Simulation summary

When LaLuV₂O₈ (I4̄m2) is calculated with LAK (remark: doubtful: it includes the strain energy of another functional's geometry), the excess enthalpy over a mechanical mixture of I41/amd LaVO₄ and I41/amd LuVO₄ is 30.95 meV/atom.